Simulation summary

At the DD-RSH-CAM level, substitutional antimony on the zinc site in zinc-blende ZnS shows a zero phonon line (hole capture at charge 0) of 2.71 eV, a relaxation energy (hole capture at charge 0) of 0.67 eV, a mean phonon energy (hole capture at charge 0) of 25 meV, a lower bound on the Huang Rhys factor (hole capture at charge 0) of 26.7, a classical barrier to nonradiative capture (hole capture at charge 0) of 1.55 eV and an emission peak if radiative (hole capture at charge 0) of 2.04 eV. At the r2SCAN meta-GGA level, an O atom (bonded to 2 In and 1 Ga; 3.08 Å from the defect) at an O vacancy (charge +2; the missing O was bonded to 1 In and 3 Zn; nearest metals Zn at 1.8 Å, Zn at 2.0 Å, Zn at 2.2 Å, In at 2.4 Å and Ga at 3.5 Å) in a-InGaZnO (In:Ga:Zn = 1:1:4) (remark: not checked against measurements; a learned potential made the glass; without the cell's charged background, about 0.2 eV higher per unit of positive charge; with the core hole its sign may differ) shows an initial-state O 1s binding-energy shift (relative to its element's mean in the defect-free film) of -0.42 eV and an initial-state O 1s binding-energy shift (relative to the same atom without the defect) of -0.01 eV.